Ba4Sb2S (space group I-42d) by r2SCAN+rVV10 -> crystallographic density Dx 5.15 g/cm³, signed distance to the hull of all other phases (positive above) 29 meV per atom, cohesive energy Ec 4.12 eV atom⁻¹
Cu3GeO5 (space group P2/m) by r²SCAN -> crystallographic density Dx 6.19 g/cm³, signed distance to the hull of all other phases (positive above) 17 meV per atom, cohesive energy Ec 4.41 eV atom⁻¹
CaMn3Tc4O12 (space group Im-3) by r2SCAN+U -> crystallographic density Dx 5.88 g/cm³, signed distance to the hull of all other phases (positive above) 31 meV per atom
GeRuO3 (space group P-3m1) by r²SCAN -> crystallographic density Dx 6.32 g/cm³, signed distance to the hull of all other phases (positive above) 218 meV per atom, cohesive energy Ec 4.97 eV atom⁻¹, density of states at the Fermi energy 0.16 per eV per atom
TiNb2Al (space group F-43m) by r²SCAN -> crystallographic density Dx 6.31 g/cm³, signed distance to the hull of all other phases (positive above) 80 meV per atom, cohesive energy Ec 5.49 eV atom⁻¹, density of states at the Fermi energy 0.97 per eV per atom
YTa3N6 (space group P6_3/m) by r²SCAN -> crystallographic density Dx 9.29 g/cm³, signed distance to the hull of all other phases (positive above) 17 meV per atom, cohesive energy Ec 7.09 eV atom⁻¹
SrW5Ge3 (space group P-3m1) by r²SCAN -> crystallographic density Dx 11.68 g/cm³, signed distance to the hull of all other phases (positive above) 116 meV per atom, cohesive energy Ec 5.99 eV atom⁻¹, density of states at the Fermi energy 0.41 per eV per atom
Ca2Ag2SiO5 (space group P2_1/m) by r²SCAN -> crystallographic density Dx 3.99 g/cm³, signed distance to the hull of all other phases (positive above) 143 meV per atom, cohesive energy Ec 5.11 eV atom⁻¹
V3In (space group Pm-3n) by PBEsol -> crystallographic density Dx 7.54 g/cm³, signed distance to the hull of all other phases (positive above) 133 meV per atom, density of states at the Fermi energy 2.05 per eV per atom
Al3Si4Sb3 (space group Pm), spin-unpolarized by r2SCAN+rVV10 -> crystallographic density Dx 3.63 g/cm³, cohesive energy Ec 3.97 eV atom⁻¹
Cu2IrO4 (space group P2/m) by r²SCAN -> crystallographic density Dx 8.38 g/cm³, signed distance to the hull of all other phases (positive above) 51 meV per atom, cohesive energy Ec 4.55 eV atom⁻¹, density of states at the Fermi energy 0.22 per eV per atom
NiMoO3 (space group R3c) by r2SCAN+U -> crystallographic density Dx 6.26 g/cm³, signed distance to the hull of all other phases (positive above) 83 meV per atom
Sr2YPSe6 (space group I4/mcm) by r²SCAN -> crystallographic density Dx 4.55 g/cm³, signed distance to the hull of all other phases (positive above) 340 meV per atom, cohesive energy Ec 3.89 eV atom⁻¹, density of states at the Fermi energy 0.11 per eV per atom
W2FeAl2Si4 (space group I4/mmm) by r²SCAN -> crystallographic density Dx 8.18 g/cm³, signed distance to the hull of all other phases (positive above) 34 meV per atom, cohesive energy Ec 5.42 eV atom⁻¹, density of states at the Fermi energy 0.23 per eV per atom
Ag2HfIrO5 (space group P2_1) by r²SCAN -> crystallographic density Dx 9.60 g/cm³, signed distance to the hull of all other phases (positive above) 54 meV per atom, cohesive energy Ec 5.29 eV atom⁻¹, density of states at the Fermi energy 0.14 per eV per atom
Ta2NiO4Se2 (space group Pmm2) by r2SCAN+rVV10 -> crystallographic density Dx 7.90 g/cm³, signed distance to the hull of all other phases (positive above) 56 meV per atom, cohesive energy Ec 6.39 eV atom⁻¹, density of states at the Fermi energy 0.21 per eV per atom
Ti4O5 (space group I4/m) by r²SCAN -> crystallographic density Dx 5.00 g/cm³, signed distance to the hull of all other phases (positive above) 56 meV per atom, cohesive energy Ec 6.61 eV atom⁻¹, density of states at the Fermi energy 0.39 per eV per atom
La6Cr6O17 (space group C2) by r2SCAN+U -> crystallographic density Dx 6.68 g/cm³, signed distance to the hull of all other phases (positive above) 41 meV per atom
Cs2TiS3 (space group Cmcm) by rev-vdW-DF2 -> crystallographic density Dx 3.71 g/cm³, signed distance to the hull of all other phases (positive above) -66 meV per atom
ScWAs3 (space group I4/mmm) by r2SCAN+rVV10 -> crystallographic density Dx 7.15 g/cm³, signed distance to the hull of all other phases (positive above) 297 meV per atom, cohesive energy Ec 4.76 eV atom⁻¹, density of states at the Fermi energy 0.33 per eV per atom
Ca2ZrO3 (space group P63/mmc) by r2SCAN+rVV10 -> crystallographic density Dx 4.75 g/cm³, signed distance to the hull of all other phases (positive above) 69 meV per atom, cohesive energy Ec 6.27 eV atom⁻¹
Sr3Cu2Se4 (space group P-1), spin-unpolarized by r²SCAN -> crystallographic density Dx 4.85 g/cm³, cohesive energy Ec 4.13 eV atom⁻¹, density of states at the Fermi energy 0.276 per eV per atom
Mg3ScAlN4 (space group P21/c) by r²SCAN -> crystallographic density Dx 3.18 g/cm³, signed distance to the hull of all other phases (positive above) 13 meV per atom, cohesive energy Ec 4.89 eV atom⁻¹
Ni3Pd11Sb2 (space group Pmmn) by r²SCAN -> crystallographic density Dx 11.20 g/cm³, signed distance to the hull of all other phases (positive above) 46 meV per atom, cohesive energy Ec 4.20 eV atom⁻¹, density of states at the Fermi energy 0.59 per eV per atom